Simulation summary

Q: What does r2SCAN give for Li4Ba4BeB29 (P4mm) (remark: the magnetic order is undecided)?
A: The magnetic moment per atom is 0.0 μB per atom.

Q: What does r2SCAN+rVV10 give for RuPd3P5 (C2/c)?
A: The magnetic moment per atom is 0.0 μB per atom.

Q: What does r2SCAN+rVV10 give for Na3MgTaO5 (P-1)?
A: The magnetic moment per atom is 0.0 μB per atom.

Task: estimate the r2SCAN result for skutterudite-type FeAs3.
Answer: magnetic moment per atom 0.0 μB per atom

Task: estimate the r2SCAN+U result for CuNiHfO4 (P4/nmm) (remark: the magnetic order is undecided).
Answer: magnetic moment per atom 0.1 μB per atom

Task: estimate the r2SCAN+rVV10 result for GaP3N6 (P43212).
Answer: magnetic moment per atom 0.0 μB per atom

Q: What does r2SCAN+rVV10 give for MnCoAsF (Pm) (remark: the magnetic order is undecided)?
A: The magnetic moment per atom is 0.3 μB per atom.

Q: What does r2SCAN give for Ni2HfZrS6 (P312)?
A: The magnetic moment per atom is 0.0 μB per atom.

Q: What does r2SCAN give for NbBO4 (I41/amd)?
A: The magnetic moment per atom is 0.0 μB per atom.

Task: estimate the r2SCAN result for Mg3CoFeS5 (P1).
Answer: magnetic moment per atom 0.1 μB per atom

Q: What does rev-vdW-DF2 give for Sn2Se2S (R-3m)?
A: The magnetic moment per atom is 0.0 μB per atom.

Task: estimate the r2SCAN result for ZnPdScF7 (P21212).
Answer: magnetic moment per atom 0.0 μB per atom